vdW-DF2 predicts that VNi in Cmmm has an E_form of -0.12 eV atom⁻¹.

PBEsol gives PbLa2TiO6 in P2_1/c an E_form of -2.88 eV atom⁻¹.

PBEsol predicts that Ca2PdIn in P4/mmm has an E_form of -0.55 eV atom⁻¹.

vdW-DF2 gives TiPt2S2Se4 in P3m1 (remark: doubtful: it includes the strain energy of another functional's geometry) an E_form of -0.52 eV atom⁻¹.

r2SCAN gives Co2Ag3 in R-3m an E_form of 0.36 eV atom⁻¹.

PBEsol gives TlPS2Se2 in C2 an E_form of -0.16 eV atom⁻¹.

PET-OMAD-S (machine-learned potential) gives GaAl5PAs5 in P3m1 an E_form of -0.43 eV atom⁻¹.

LDA predicts that Y3FeZn2 in P4/mmm (remark: doubtful: it includes the strain energy of another functional's geometry) has an E_form of -0.18 eV atom⁻¹.

BLYP predicts that In3P2Sb in I-4m2 (remark: doubtful: it includes the strain energy of another functional's geometry) has an E_form of -0.20 eV atom⁻¹.

RPA@PBEsol predicts that VPd3 in Pm-3m (remark: doubtful: it includes the strain energy of another functional's geometry) has an E_form of -0.30 eV atom⁻¹.

HSE06 predicts that SrBa2Zn2Ga2 in R-3m (remark: doubtful: it includes the strain energy of another functional's geometry) has an E_form of -0.33 eV atom⁻¹.

HSE06 predicts that HfIrAuIn in F-43m has an E_form of -0.51 eV atom⁻¹.